Calculated properties

Task: estimate the r²SCAN result for a 2D form of MoS3TeW (remark: doubtful).
Answer: ionization potential 6.05 eV

Q: What does GGA-PBEsol give for the monoclinic BaSSe (0 1 0) surface (space group Cc) (9.9 Å slab)?
A: The CBM depth below vacuum is 3.19 eV.